Simulation summary

compound  space group  system  theory  remark  result  observed
CdZn3Se3Te  Pmm2  -  DFT (PBEsol)  without LO-TO splitting  top zone-centre optical mode 219 cm⁻¹  -
IrPtAl2  Fm-3m, cubic  -  DFT-LDA  -  formation energy from the elements -0.90 eV/atom  -
In2GaBSb2As2  Pmm2, orthorhombic  -  DFT (r2SCAN)  without LO-TO splitting  top zone-centre optical mode 538 cm⁻¹  -
NbCo2Zn  Fm-3m  -1.2% biaxial strain in the (001) plane  hybrid DFT (HSE06)  -  theoretical energy band gap 0.00 eV  -
TiNi4Ga  F-43m  -  BEEF-vdW  -  volume 12.5 Å³/atom  -
CrB-type YGe  Cmcm, orthorhombic  (001) plane strained biaxially by +1.6%  rSCAN  -  theoretical energy band gap 0.00 eV  unstrained YGe (Cmcm): band gap 0 eV (metallic, no gap)
Fe3PdB2  Fmm2  -  DFT (PBEsol)  -  volume 9.5 Å³/atom  -
calcium fluorosilicate (CaSiF6)  Fm-3m, cubic  -  hybrid DFT (HSE06)  -  theoretical energy band gap 9.66 eV  -